First-principles data

With HSE06 on r2SCAN geometries, we obtain for an O atom (bonded to 2 In, 1 Ga and 1 Zn at 1.94 to 2.18 Å) in amorphous In-Ga-Zn oxide (In:Ga:Zn = 2:1:2) (defect-free, quenched sample 6) (remark: such values missed their lab check; a learned potential made the glass) a NQCC C_Q for ¹⁷O of -2.08 MHz.
With r2SCAN on HSE06 geometries, we obtain for Pd on Hf's site in monoclinic HfO2 (P21/c) (charge +1, spin 1/2, about C1 symmetry, nucleus: Pd with 6 O at 1.94 to 2.11 Å, part of the defect, 2.01 Å from the atom with the most spin) (remark: transition-metal guests' couplings missed their lab check; the orbital term is left out, and may be large) a Pd-105 anisotropic hf coupling b (A_parallel = a_iso + 2b) of 6.11 MHz.
Calculations on an O vacancy (charge +2; 3.5 Å into the amorphous HfO2 from the SiO2/HfO2 interface nearest the channel's upper face; nearest its centre are O at 1.3 Å, Hf at 2.0 Å and Hf at 2.0 Å) in a stack of HfO2/SiO2 on Si(110) with PBEsol on HSE06 geometries (remark: atoms' shifts narrowly missed their lab check; one small model of the interface; includes a wider rearrangement of the stack; atoms move off their sites; the defect has rebonded away from its first site) yield an initial-state contribution to the defect-induced O 1s binding-energy shift of an atom 1.3 Å from the defect's center of 0.64 eV, a defect-induced Hf 4f core-level binding energy shift (initial-state approximation, single atom at 2.0 Å from the defect centre, lower-valued of 2 groups there) of 0.38 eV, a defect-induced Hf 4f core-level binding energy shift (initial-state approximation, single atom at 2.0 Å from the defect centre, higher-valued of 2 groups there) of 0.45 eV, an initial-state contribution to the defect-induced O 1s binding-energy shift of an atom 2.2 Å from the defect's center of 0.33 eV, an initial-state contribution to the defect-induced O 1s binding-energy shift of an atom 2.4 Å from the defect's center of 0.53 eV and an initial-state contribution to the defect-induced O 1s binding-energy shift of an atom 2.5 Å from the defect's center of 0.26 eV.
Calculations on the H-decorated V_N near the interface between SiO2 and the polar GaN surfaces (1.3 Å inside GaN from interface 1, SiO2/GaN on the (0001) Ga face) with hybrid DFT (HSE06) (remark: one site in one model; the defect moves or rebonds away from this site; includes a wider rearrangement of the stack; an unsure charge correction; its depth differs with its charge; not checked against measurements) yield a final-minus-initial energy of the passivation reaction, exchanging atoms with molecular H2, at EF = Ev + Eg/2 of GaN of 0.34 eV.